Calculated properties

C on O's site next to La on Zr's site in HfZrO4 (Pc) (polar orthorhombic phase, Hf and Zr in alternate (001) planes, charge 0, spin 1/2, on the O site with 1 Hf and 2 Zr at a mean 2.11 Å, about C1 symmetry, nucleus: C with 1 O at 1.44 Å, 1 Hf at 2.16 Å, 2 Zr at 2.18 to 2.88 Å and 1 La at 2.53 Å, part of the defect and with the most spin) was studied in DFT-HSE06, where its A(¹³C) principal value (smallest in magnitude) equals -1.72 MHz, its ¹³C hyperfine tensor eigenvalue with the second-largest absolute value equals 4.26 MHz, its principal ¹³C hyperfine coupling constant of largest magnitude equals 188 MHz and its core-polarization correction to the ¹³C Fermi-contact hyperfine coupling equals -71.3 MHz.
In impurity in ruthenium monosilicide (Pm-3m, No. 221) (chemical potentials bounded by the elemental phases or spontaneous vacancy formation, competing compounds not considered) was studied in optB86b-vdW on r2SCAN geometries (remark: the same calculation in r2SCAN missed its lab check; may not be converged with the cell's size; this route is in doubt), where its Ru-rich equilibrium activation enthalpy of diffusion via V_Ru, with its most stable site as the zero of energy equals 7.40 eV and its equilibrium activation energy for diffusion by the Ru vacancy mechanism, relative to its most stable site (Si-rich limit) equals 5.59 eV.
Within LDA on r2SCAN+rVV10 geometries, an unsupported 6-cation-layer Hf0.5Zr0.5O2 (001) slab cleaved from the monoclinic P21/c phase (Hf and Zr in alternate planes, 2×1 cell, bare, doped with 1 Ti for Hf per 53 Å² cell, dopants in the middle layers) (remark: not checked against measurements; its sign can depend on which middle layer the dopants took) is found to have a doping-induced change in the work function difference between faces (initially higher vacuum-level face minus initially lower) of 0.05 eV.
Within rev-vdW-DF2, CH2CH2OH on CH2CHCHCH2-precovered Mo(110) (1.8 CH2CHCHCH2/nm²) (A = 1.12 nm²) (remark: the layer has a lower arrangement that the search missed) is found to have an O-H bond length of the adsorbed species of 0.98 angstrom.
the product complex of the vapor-phase ligand redistribution ZrCl4 + In(CH3)3 → Zr(CH3)Cl3 + In(CH3)2Cl (spin multiplicity 1) was studied in PBE0-D3(BJ)//ωB97X-D3(BJ) (remark: not checked against measurements), where its H − H(separated reactants) at 298 K equals -69.5 kJ/mol.
Re on Nb's site in Nb4N3 (I4/mmm) (the lowest of the inequivalent sites) was studied in DFT-r2SCAN (remark: not checked against measurements), where its Re impurity formation energy, referenced to bulk Re and bulk Nb equals 2.24 eV.
Within DFT-r2SCAN, an O atom (neighbours Ga at 1.85 Å (which has 4 O), Ga at 2.03 Å (5 O), In at 2.21 Å (4 O); 3.55 Å from the defect) at an O vacancy with one H 3.4 Å away (charge 0; as H on metal; the missing O was bonded to 1 In, 2 Ga and 1 Zn; the metals nearest to the vacant site are In at 1.8 Å, Zn at 2.0 Å, Ga at 2.5 Å, Ga at 3.2 Å and Ga at 3.3 Å) in a-InGaZnO (In:Ga:Zn = 1:2:1) (remark: not checked against measurements; a learned potential made the glass; this form is never the stable one in HSE06) is found to have an oxygen-17 isotropic hyperfine coupling (HFC) of -31.9 MHz, a principal value of A(¹⁷O) with the smallest magnitude of -21.1 MHz, a principal value of A(¹⁷O) with the second-largest magnitude of -21.2 MHz and a principal ¹⁷O hyperfine coupling constant of largest magnitude of -53.5 MHz.
The band of the antisymmetric Ir-C stretch of CH bonded to two C and Ir (mixed with the rock of CH2 bonded to two C; the lower in wavenumber of 2 such; one mode per cell) at the reacting site after the step O-H* + Ir(EtCp)(cod) → O-Ir(cod)* + EtCpH (cod = 1,5-cyclooctadiene) on alpha-cristobalite SiO2 (101) surface carrying 4.9 × 10¹⁴ single silanols/cm² (simulation cell of 1.6 nm²) was studied in rev-vdW-DF2 (remark: not checked against measurements; the product may have lower forms), where its per-cell infrared absorption intensity for light polarized normal to the surface equals 0.3 km/mol.
Zn on Ga's site next to a vacancy of N in wurtzite GaN (P63mc) (in its lowest form at each charge) was studied in DFT-HSE06 (remark: not checked against measurements), where its ΔEf (q = +2, EF = E_VBM) at a hydrostatic volume change ΔV/V0 = -1.5% equals 200 meV, its ΔEf (q = +2, EF = E_VBM) at a hydrostatic volume change ΔV/V0 = +1.5% equals -204 meV, its formation energy at -2% (001) biaxial strain relative to the unstrained crystal, charge state +2, Fermi level at the valence band maximum equals 498 meV, its formation energy at +2% (001) biaxial strain relative to the unstrained crystal, charge state +2, Fermi level at the valence band maximum equals -314 meV, its change in defect formation energy at -1% strain under uniaxial stress along [100] for charge state +2, most favorable orientation, Fermi level at the VBM equals 157 meV and its change in defect formation energy at +1% strain under uniaxial stress along [100] for charge state +2, most favorable orientation, Fermi level at the VBM equals -38 meV.
a SnS-type SiGeSeTe monolayer with Si and Te on top and Ge and Se on the bottom (optimized from a polar starting geometry) was studied in HSE06 on r2SCAN+rVV10 geometries (remark: not checked against measurements; another form is lower than the polar one), where its calculated band gap equals 0.9 eV.
gaseous Hf(NH2)4 (name: tetraamidohafnium) was studied in binary-encounter-Bethe (BEB) theory on G0W0 levels//ωB97X-D3(BJ) (remark: not checked against measurements), where its total electron impact ionisation cross-section at 70 eV equals 16.9 Å², its total electron impact ionisation cross-section at 100 eV equals 16.4 Å², its total electron impact ionisation cross-section at 200 eV equals 13.1 Å², its total electron impact ionisation cross-section at 500 eV equals 7.71 Å² and its total electron impact ionisation cross-section at 1000 eV equals 4.68 Å².
S on O's site next to W on Hf's site in monoclinic HfO2 (P21/c) (charge -1, spin 3/2, on the O site with 3 Hf at a mean 2.08 Å, about C1 symmetry, nucleus: O with 1 W at 2.08 Å and 3 Hf at 2.08 to 2.19 Å, 2.08 Å from the atom with the most spin) was studied in r2SCAN on HSE06 geometries, where its ¹⁷O quadrupole coupling constant equals -1.37 MHz and its site spin magnetisation (Voronoi-cell integration) equals 0.112 electrons.
Within rev-vdW-DF2 with HSE06 band edges, Nb substituting for Al (Nb_Al) in YAG (yttrium aluminum garnet) (substitutional 16a site bonded to 6 O, mean bond length at the site 1.92 Å, atoms exchanged with the pure elemental phases) (remark: not checked against measurements) is found to have a midgap formation energy of 1.31 eV and a ground-state defect charge for EF − EV = Eg/2 of 2 e.
Ag on P's site in MoP (P-6m2) (rich limits set by the pure elements or spontaneous vacancies, ignoring other compounds) was studied in RPBE on r2SCAN geometries (remark: not checked against measurements), where its heat of solution of bulk silver at the Mo-rich limit equals 2.61 eV and its heat of solution of bulk silver at the P-rich limit equals 3.87 eV.
Within DFT-r2SCAN, an additional rhodium atom in the amorphous SnO2 matrix (defect charge +3, ensemble average over cells) (remark: a learned potential made the glass; charge or spin leaves the guest in some cells) is found to have an atoms-in-molecules charge of Rh in the pre-migration state of 1.48 e, a total magnetic moment in the initial state of migration of 1 μB, a nearest-neighbor distance of Rh in the initial state of migration of 1.93 angstrom and a network deformation energy of the glass in the initial configuration of the diffusion hop of 4.53 eV.
Within r2SCAN+rVV10, polar o-ZrO2 with 6.25% of the cations replaced by Ga and 1.56% of the O sites left vacant as compensation (ε = +1% (biaxial), (001) film, Zr30Ga2O63 SQS supercell, uniform P reversal, spacer and polar layers trading places) (remark: not checked against measurements) is found to have a ferroelectric switching barrier of 20.4 meV per formula unit, an E_reversed − E_initial (dopants fixed in place) of 16.5 meV per formula unit and a ½ΔP on switching, c-axis component of 38.3 μC cm⁻².
One He atom in Si40O70 model of amorphous SiOₓ with x = 1.75 was studied in r2SCAN on r2SCAN+rVV10 geometries (remark: not checked against measurements; the glass is a bond-switching model; in some cells a structure isn't fully relaxed), where its median over 5 cells of the minimum solution energy (relative to the free gas, negative if bound) equals -0.01 eV.
Within DFT-r2SCAN, an extra Mo atom in amorphous Y2Si2O7 (charge +2, mean over cells' lowest sites) (remark: this method missed its lab check; a learned potential made the glass) is found to have a distance between Mo and the closest atom of 2.05 angstrom.
Within DFT-r2SCAN, an Y–Y defect pair (Y_Sn–Y_Sn) in tetragonal stannous oxide (charge +2, atom: O with 2 Y at 2.12 to 2.19 Å, 1 Sn at 2.20 Å and 1 O at 2.70 Å, part of the defect) is found to have a ground-state Bader charge of O of -1.41 e and a shift in the QTAIM atomic charge of O from its value in the defect-free crystal of -0.09 e.
An O vacancy with one H 3.6 Å away (charge 0; as H on metal; the missing O was bonded to 2 In and 2 Zn; the metals nearest to the vacant site are In at 1.9 Å, In at 2.2 Å, Zn at 2.3 Å, Zn at 2.5 Å and In at 3.5 Å) in a-InGaZnO (In:Ga:Zn = 1:1:4) was studied in HSE06 on r2SCAN geometries (remark: not checked against measurements; a learned potential made the glass; it may ionize in a larger cell; this form is never the stable one in HSE06), where its standard deviation of the full EPR spectrum due to In, Ga and H hyperfine splittings equals 280.6 mT, its RMS field spread σB of the whole In, Ga and H EPR hyperfine pattern about its center of gravity (largest single-nucleus contribution excluded) equals 112.4 mT and its normalized participation ratio of the spin density (~160-atom cell) equals 0.051.
An O atom (neighbours Zn at 1.99 Å (which has 4 O), In at 2.11 Å (6 O), Zn at 2.16 Å (5 O), In at 2.20 Å (6 O)) in amorphous In-Zn oxide (In:Zn = 1:3) (defect-free, quenched sample 5, rearranged to a lower form, 1 eV broadening, energy scale calibrated to ZnO's measured peak) was studied in r2SCAN with a full core hole (remark: such values missed their lab check; a learned potential made the glass), where its photon energy at which the O K-edge absorption cross section first reaches 0.25 Mb equals 531.75 eV, its centroid energy of the O K-edge absorption spectrum between 528 and 548 eV equals 538.07 eV, its O K-edge XANES peak energy (peak 1 of 4) equals 533.4 eV, its energy position of oxygen K-edge XANES peak 2 of 4 equals 535.3 eV, its energy of the 3rd of 4 absorption maxima at the oxygen K edge equals 537.9 eV and its O K-edge XAS peak position (4th of 4 peaks) equals 541.8 eV.
Within r2SCAN on r2SCAN+rVV10 geometries, a Pca2_1 ZrO2 (010) slab in vacuum (6 cation layers) (polar axis: c, adsorbed NH3: 1 per face, cell area: 27 Å²) (remark: not checked against measurements; the bare film is only metastable) is found to have a reaction energy per NH3 taken up by the bare film (negative if exothermic) of -1.421 eV.
Within DFT-PBEsol, interfacial Ta in the Ir(111)/Si3N4(0001) coincidence interface (beta polymorph of Si3N4) (areal solute density 1/1.60 nm⁻², commensurate 25:3 surface cells, θ = 30°, ε(Si3N4) = 3.2%, 3.2%) (remark: the same calculation in r2SCAN missed its lab check; an idealized interface, with no sites tried inside the Si3N4; the fracture surfaces are metastable; includes a transfer of charge that parted faces wouldn't have) is found to have a free-surface minus interface segregation energy per solute atom (Rice-Wang, negative = embrittling), with the solute on the Si3N4 fracture surface of 3.22 eV.
Within optB86b-vdW, 6L MoS2 with AbA-BcB-CaC-AbA-CaC-AbA stacking (sites labeled bottom to top, uppercase for anions and lowercase for cations) (remark: not checked against measurements; this method probably binds layers somewhat too strongly) is found to have an areal binding energy per interlayer interface of 25.23 meV/Å².